S2ScTe in P21/m, No. 11
functional: r2SCAN+rVV10
remark: doubtful
average DOS within approximately ±0.4 eV of the Fermi level: 0.184 states/eV per atom

intermetallic BaIr in P63/mmc, No. 194, neutral iridium vacancy, supercell of 32 atoms
functional: HSEsol
remark: doubtful
average DOS within approximately ±0.4 eV of the Fermi level: 0.527 states/eV per atom

C15 Ir2Sc in Fd-3m, No. 227
functional: vdW-DF
average DOS within approximately ±0.4 eV of the Fermi level: 0.775 states/eV per atom

intermetallic YV2Pd9 in P4/mmm, No. 123, palladium-site indium (site 2 of 4), site fraction 1/18
functional: r²SCAN
remark: doubtful
average DOS within approximately ±0.4 eV of the Fermi level: 0.530 states/eV per atom

Zr3O (zirconium oxide) in R-3c, No. 167
functional: HLE17
average DOS within approximately ±0.4 eV of the Fermi level: 0.708 states/eV per atom

TiIr3 in P63/mmc, Mo substituting for Ti, 1 in 6
functional: HSE06
average DOS within approximately ±0.4 eV of the Fermi level: 0.465 states/eV per atom

W in Pm-3n, No. 223, substitutional copper (12-fold site), site fraction 1/32
functional: PBEsol
average DOS within approximately ±0.4 eV of the Fermi level: 0.472 states/eV per atom

intermetallic Ru5Pt7 in Cm, No. 8
functional: r2SCAN+SOC
average DOS within approximately ±0.4 eV of the Fermi level: 0.992 states/eV per atom

intermetallic WPt14Pd in P4/mmm, No. 123, neutral platinum vacancy (site 4 of 5), supercell of 32 atoms
functional: PBEsol
average DOS within approximately ±0.4 eV of the Fermi level: 1.151 states/eV per atom

L12 Co3V
functional: optPBE-vdW
average DOS within approximately ±0.4 eV of the Fermi level: 1.056 states/eV per atom

ordered TiFe2Al0.5Ga0.5 in Pmma, No. 51, titanium-site hafnium (14-fold site), with 12.5% hafnium
functional: r²SCAN
remark: doubtful: the cells may be in different spin or electronic states, so their differences needn't come from the stated change
average DOS within approximately ±0.4 eV of the Fermi level: 0.754 states/eV per atom
spin polarization around the Fermi energy: -32.02 %
net spin magnetic moment per cell: 22.71 μB
largest on-site spin moment: 2.312 μB

Ge5Se6 in C2/m, No. 12, neutral germanium vacancy (site 1 of 3), supercell of 33 atoms
functional: PBEsol
average DOS within approximately ±0.4 eV of the Fermi level: 0.443 states/eV per atom